Calculated properties

We ran r²SCAN on Ce₂CoNi₂ (C2/m, No. 12) and found that its unsigned quadrupole coupling constant (QCC) of Ni is 52.3 MHz and its highest NQR transition frequency for Ni is 26.2 MHz.

When Ca₂Pd₆Sb₃ (P6̄2m, No. 189) is calculated with r²SCAN, the unsigned quadrupole coupling constant (QCC) of Sb is 34.5 MHz and the highest NQR transition frequency for Sb is 10.1 MHz.

When CsCaBi (P4/nmm) is calculated with r²SCAN+rVV10, the unsigned quadrupole coupling constant (QCC) of Ca is 1.58 MHz, the highest NQR transition frequency for Ca is 0.339 MHz, the V_zz(Bi) is 8.72 ×10²¹ V/m², the EFG asymmetry (Bi) is 0.00, the unsigned quadrupole coupling constant (QCC) of Bi is 89.0 MHz and the highest NQR transition frequency for Bi is 14.8 MHz.

When HfCo₂SiB (I4mm, No. 107) is calculated with r²SCAN, the unsigned quadrupole coupling constant (QCC) of Co is 9.29 MHz, the highest NQR transition frequency for Co is 1.93 MHz, the V_zz(Si) is 0.58 ×10²¹ V/m², the EFG asymmetry (Si) is 0.00, the V_zz(B) is 0.31 ×10²¹ V/m² and the EFG asymmetry (B) is 0.00.

We ran r²SCAN on Ca2MgAu2 (P4/mbm) and found that its unsigned quadrupole coupling constant (QCC) of Mg is 5.61 MHz and its highest NQR transition frequency for Mg is 1.68 MHz.

We ran r²SCAN on BaCu₂Al₅ (Immm, No. 71) and found that its unsigned quadrupole coupling constant (QCC) of Cu is 3.38 MHz and its highest NQR transition frequency for Cu is 1.87 MHz.

We ran r²SCAN on V₁₀Ge₆N (P3̄1m, No. 162) and found that its unsigned quadrupole coupling constant (QCC) of N is 0.218 MHz and its highest NQR transition frequency for N is 0.163 MHz.

We ran r²SCAN on MnCo (R3̄m, No. 166) and found that its unsigned quadrupole coupling constant (QCC) of Co is 23.6 MHz and its highest NQR transition frequency for Co is 5.06 MHz.

When LaMgNiGe2 (P4/nmm) is calculated with r²SCAN, the unsigned quadrupole coupling constant (QCC) of Mg is 3.11 MHz, the highest NQR transition frequency for Mg is 0.933 MHz, the V_zz(Ni) is -2.06 ×10²¹ V/m², the EFG asymmetry (Ni) is 0.00, the unsigned quadrupole coupling constant (QCC) of Ni is 8.06 MHz and the highest NQR transition frequency for Ni is 4.03 MHz.

When RbKHfS₃ (C2/c, No. 15) is calculated with r²SCAN+rVV10, the unsigned quadrupole coupling constant (QCC) of K is 2.27 MHz, the highest NQR transition frequency for K is 1.22 MHz, the V_zz(Hf) is -11.5 ×10²¹ V/m², the EFG asymmetry (Hf) is 0.82, the unsigned quadrupole coupling constant (QCC) of Hf is 937 MHz and the highest NQR transition frequency for Hf is 186 MHz.

When MnZn₂Ga (P4/mmm, No. 123) is calculated with r²SCAN, the unsigned quadrupole coupling constant (QCC) of Zn is 7.73 MHz, the highest NQR transition frequency for Zn is 2.28 MHz, the V_zz(Ga) is 4.87 ×10²¹ V/m², the EFG asymmetry (Ga) is 0.00, the unsigned quadrupole coupling constant (QCC) of Ga is 20.1 MHz and the highest NQR transition frequency for Ga is 10.1 MHz.

When Mg(BH4)2 (P42nm) is calculated with r²SCAN, the unsigned quadrupole coupling constant (QCC) of B is 0.411 MHz and the highest NQR transition frequency for B is 0.224 MHz.

When CsSmMo₂O₈ (P3̄m1, No. 164) is calculated with r²SCAN, the unsigned quadrupole coupling constant (QCC) of Mo is 0.694 MHz and the highest NQR transition frequency for Mo is 0.208 MHz.

We ran r²SCAN on SrPdAl (Pnma) and found that its unsigned quadrupole coupling constant (QCC) of Pd is 124 MHz, its highest NQR transition frequency for Pd is 35.9 MHz, its V_zz(Al) is -1.24 ×10²¹ V/m², its EFG asymmetry (Al) is 0.66, its unsigned quadrupole coupling constant (QCC) of Al is 4.39 MHz and its highest NQR transition frequency for Al is 1.23 MHz.

When SrZnMnSe₃ (Cmcm, No. 63) is calculated with r²SCAN, the unsigned quadrupole coupling constant (QCC) of Zn is 6.79 MHz, the highest NQR transition frequency for Zn is 1.80 MHz, the V_zz(Mn) is 1.78 ×10²¹ V/m², the EFG asymmetry (Mn) is 0.16, the unsigned quadrupole coupling constant (QCC) of Mn is 14.2 MHz and the highest NQR transition frequency for Mn is 4.24 MHz.

We ran r²SCAN+rVV10 on K₂Tl₃InBr₆ (C2/m, No. 12) and found that its unsigned quadrupole coupling constant (QCC) of In is 7.39 MHz and its highest NQR transition frequency for In is 1.21 MHz.

When Mg₂Ir₂In (P4/mbm, No. 127) is calculated with r²SCAN, the unsigned quadrupole coupling constant (QCC) of In is 581 MHz and the highest NQR transition frequency for In is 96.9 MHz.

When NaLaSe₂ (R3̄m, No. 166) is calculated with r²SCAN+rVV10, the unsigned quadrupole coupling constant (QCC) of La is 16.6 MHz, the highest NQR transition frequency for La is 3.55 MHz, the V_zz(Se) is -0.057 ×10²¹ V/m² and the EFG asymmetry (Se) is 0.00.

We ran r²SCAN+rVV10 on SrAuSbTe₃ (P2₁/m, No. 11) and found that its unsigned quadrupole coupling constant (QCC) of Sb is 86.6 MHz and its highest NQR transition frequency for Sb is 25.9 MHz.

When NaLiYCl5 (C2/c) is calculated with r²SCAN+rVV10, the unsigned quadrupole coupling constant (QCC) of Li is 0.026 MHz, the highest NQR transition frequency for Li is 0.013 MHz, the V_zz(Y) is -3.49 ×10²¹ V/m² and the EFG asymmetry (Y) is 0.94.

When BaMg2Pt2 (I4/mmm) is calculated with r²SCAN, the unsigned quadrupole coupling constant (QCC) of Mg is 3.18 MHz and the highest NQR transition frequency for Mg is 0.954 MHz.

When V₆GaGe (Pm3̄, No. 200) is calculated with r²SCAN, the unsigned quadrupole coupling constant (QCC) of Ga is 0.748 MHz, the highest NQR transition frequency for Ga is 0.375 MHz, the V_zz(Ge) is 0.08 ×10²¹ V/m², the EFG asymmetry (Ge) is 0.08, the unsigned quadrupole coupling constant (QCC) of Ge is 0.368 MHz and the highest NQR transition frequency for Ge is 0.061 MHz.

We ran r²SCAN+U on Cr₂ReO₆ (P4₂/mnm, No. 136) and found that its unsigned quadrupole coupling constant (QCC) of Re is 915 MHz and its highest NQR transition frequency for Re is 261 MHz.

When K₂NaCu₂Br₆ (C2/m, No. 12) is calculated with r²SCAN+U+rVV10, the unsigned quadrupole coupling constant (QCC) of Na is 1.20 MHz, the highest NQR transition frequency for Na is 0.647 MHz, the V_zz(Cu) is -3.71 ×10²¹ V/m², the EFG asymmetry (Cu) is 0.62, the unsigned quadrupole coupling constant (QCC) of Cu is 19.8 MHz and the highest NQR transition frequency for Cu is 10.5 MHz.